Q: What does r2SCAN+rVV10 give for the reaction N-SiH2(NEt2)* + NH3 + NH3 → N-SiH2(NH2)* + HNEt2 + NH3 (co-reactant's ligand exchange; following N-H* + SiH2(NEt2)2 → N-SiH2(NEt2)* + HNEt2; the grafted Si is bonded to one NH of the surface) on β-Si3N4(0001) with NH2 at 6.0 × 10¹⁴ cm⁻² and NH at 6.0 × 10¹⁴ cm⁻² (simulation cell of area 1.50 nm²)?
A: The length of the newly formed Si–N bond in the product is 1.71 Å.